Simulation summary

At the a hydrogen-like model (on r²SCAN's band mass) level, a Li interstitial defect (Liᵢ) in cubic CdS in F4̄3m (remark: a hydrogen-like estimate) shows a defect's donor level, below the conduction-band bottom of 0.03 eV and a defect's deepest level, from the nearer band edge of 0.03 eV.
At the a hydrogen-like model (on r²SCAN's band mass) level, a Be interstitial defect (Beᵢ) in Al₂CTe in I4̄2d (remark: a hydrogen-like estimate) shows a defect's donor level, below the conduction-band bottom of 0.03 eV and a defect's deepest level, from the nearer band edge of 0.10 eV.
At the r²SCAN+rVV10, against HSE06's band edges level, interstitial H in SrErAuTe3 in Cmcm (remark: 4f levels left out) shows a defect's donor level, below the conduction-band bottom of 0.77 eV, a defect's acceptor level, above the valence-band top of 0.46 eV and a defect's deepest level, from the nearer band edge of 0.46 eV.
At the r²SCAN, against HSE06's band edges level, a Ba substitutional on Er (BaEr) in olivine Er₂ZnS₄ (remark: 4f levels left out) shows a defect's donor level, below the conduction-band bottom of 2.96 eV, a defect's acceptor level, above the valence-band top of 0.40 eV and a defect's deepest level, from the nearer band edge of 0.40 eV.
At the r²SCAN, against HSE06's band edges level, Zr on Nb's site in SnNbO4 in Cm shows a defect's donor level, below the conduction-band bottom of 0.81 eV, a defect's acceptor level, above the valence-band top of 1.09 eV and a defect's deepest level, from the nearer band edge of 0.81 eV.
According to r²SCAN, against HSE06's band edges, a Cl interstitial defect (Clᵢ) in Cd₄SeS₃ in Pmn2₁ has a defect's donor level, below the conduction-band bottom of 1.02 eV, a defect's acceptor level, above the valence-band top of 1.06 eV and a defect's deepest level, from the nearer band edge of 0.98 eV.
At the r²SCAN, against HSE06's band edges level, a Co interstitial defect (Coᵢ) in Zn₃Mo₂O₉ in P2₁/m shows a defect's donor level, below the conduction-band bottom of 0.71 eV, a defect's acceptor level, above the valence-band top of 4.14 eV and a defect's deepest level, from the nearer band edge of 2.13 eV.
At the r²SCAN, against HSE06's band edges level, an O self-interstitial (Oᵢ) in SiP₂O₇ in P6₃/m shows a defect's donor level, below the conduction-band bottom of 6.39 eV, a defect's acceptor level, above the valence-band top of 3.68 eV and a defect's deepest level, from the nearer band edge of 4.06 eV.
At the r²SCAN, against HSE06's band edges level, a Si substitutional on S (SiS) in ZnBeS₂ in R3m shows a defect's donor level, below the conduction-band bottom of 2.98 eV, a defect's acceptor level, above the valence-band top of 1.85 eV and a defect's deepest level, from the nearer band edge of 1.85 eV.
At the a hydrogen-like model (on r²SCAN+rVV10's band mass) level, interstitial Al in Hg2Cd2ZnSe5 in I-4m2 (remark: a hydrogen-like estimate) shows a defect's donor level, below the conduction-band bottom of 0.00 eV and a defect's deepest level, from the nearer band edge of 0.04 eV.
According to a hydrogen-like model (on r²SCAN+rVV10's band mass), a Na interstitial defect (Naᵢ) in As₂Te₂S in R3̄m (remark: a hydrogen-like estimate) has a defect's donor level, below the conduction-band bottom of 0.00 eV and a defect's deepest level, from the nearer band edge of 0.00 eV.
At the r²SCAN, against HSE06's band edges level, a C substitutional on N (CN) in Zn₂GaPN₄ in I4̄ shows a defect's donor level, below the conduction-band bottom of 3.20 eV, a defect's acceptor level, above the valence-band top of 1.56 eV, a defect's deepest level, from the nearer band edge of 1.56 eV, a peak of the defect's emission of 1.76 eV and a defect's classical barrier to capture of 1.36 eV.